First-principles data

1. the gas-phase ligand exchange MoO2Br2 + BH3 → MoH(O)2Br + BH2Br: collision-limit rate theory on CCSD(T)//ωB97X-D3(BJ) (remark: not checked against measurements; no saddle was found, and the real rate may be far lower) upper limit to log₁₀ k at 100 °C (high-pressure limit, k in cm³ molecule⁻¹ s⁻¹) -14.9, upper limit to log₁₀ k at 200 °C (high-pressure limit, k in cm³ molecule⁻¹ s⁻¹) -13.4, upper limit to log₁₀ k at 300 °C (high-pressure limit, k in cm³ molecule⁻¹ s⁻¹) -12.4, upper limit to log₁₀ k at 400 °C (high-pressure limit, k in cm³ molecule⁻¹ s⁻¹) -11.7
2. amorphous Si$_3$N$_4$ with 4.3 NH$_2$ and 4.3 NH per 100 Å² of surface, reaction [C5HF6O2]* + Ru(EtCp)2 → EtCp* + [C5HF6O2]Ru(EtCp) (Ru(EtCp)2 = bis(ethylcyclopentadienyl)ruthenium) at a full inhibitor layer of hexafluoroacetylacetone (enol) (bound by Hhfac + NH2* → C5HO2F6* + NH3; 1.7 per nm²), less one molecule per cell,, 1.16 nm² cell, gas at 10 Pa: transition-state theory on optB88-vdW//r2SCAN+rVV10 (remark: not checked against measurements; from a constrained structure, not a true saddle; its edge-sharing tetrahedra may be unusually reactive; one patch of a glass that a learned potential made; the final products' energy is unknown; the slab has a lower form; with estimated vibrations) lg(r$_{net}$ / s⁻¹) per site, competing pathways excluded, T = 150 °C -54.2, lg(r$_{net}$ / s⁻¹) per site, competing pathways excluded, T = 250 °C -42.3, lg(r$_{net}$ / s⁻¹) per site, competing pathways excluded, T = 350 °C -35.7
3. the gas-phase dissociative ionization e⁻ + InH3(AsH3) → InH3⁺ (as loosely held pieces) + AsH3 + 2 e⁻: ωB97M-V//ωB97X-D3(BJ) (remark: not checked against measurements) thermochemical threshold at 0 K 9.94 eV
4. reaction RuCp2* → Ru(cyclo[CCHCHCHCH])(Cp)* + H* on Ru(0001) precovered with 10.1 H per nm², 1.59 nm² cell: r2SCAN+rVV10//rev-vdW-DF2 (remark: the same calculation in rev-vdW-DF2 missed its lab check on clean surfaces' barriers; the search may have missed a lower arrangement of the layer; any barrier to entering the layer is left out) TS energy vs. gas-phase reactant -1.06 eV
5. scandium trialuminide (Al$_3$Sc) [Pm$\bar{3}$m], Zn-for-Al substitution (Zn$_{Al}$): r2SCAN + defect scattering theory (remark: not checked against measurements) Δρ$_0$/c in the dilute limit 1.21 μΩ cm per at.%
6. H* on Rh(111) with 13.9 pre-adsorbed H* per nm², 1.01 nm² cell: rev-vdW-DF2 smallest bond length between H of the adsorbate and Rh of the surface 1.82 Å
7. the gas-phase dissociative ionization e⁻ + SiCpMe2 → SiCpMe⁺ + CH3 + 2 e⁻: ωB97M-V//ωB97X-D3(BJ) (remark: not checked against measurements) thermochemical threshold at 0 K 9.14 eV
8. hydroxylated monoclinic ZrO2(-111), with 4.5 bridging OH per nm², surface Zr atom (bonded to 6 O, and to O of the adsorbate; 1.3 Å below the adsorbate-free surface's top heavy atom) beside the adsorbed product of the step O-HfCl3* + H2O → O-HfCl2(OH)* + HCl (earlier: HfCl4 binds at O-H and loses Cl as HCl), coverage 0.75 per nm²: HSE06 ΔSCF on r2SCAN+rVV10 geometries (remark: its lab check passed, but had no case like this; the product may have lower forms; less sure for a transition metal in a compound) zirconium 3d5/2 core-electron binding energy shift (ΔCEBE) from the same level in the substrate 0.11 eV